Calculated properties

crystal, symmetry, theory, result
Sn2Co3Mo3Si2, "Pm, No. 6", r2SCAN meta-GGA, mean distance from Sn to its nearest neighbour 2.455 Å
PbSnSi6C4Ge4, "Pm, No. 6", DFT (PBE), mean distance from Sn to its nearest neighbour 2.323 Å; mean distance from Pb to its nearest neighbour 2.394 Å
Sn3Si7C2, Cm, r2SCAN meta-GGA, mean distance from Sn to its nearest neighbour 2.414 Å
PbSnSi3CGe4, "Cm, No. 8", DFT (PBE), mean distance from Sn to its nearest neighbour 2.606 Å; mean distance from Pb to its nearest neighbour 2.405 Å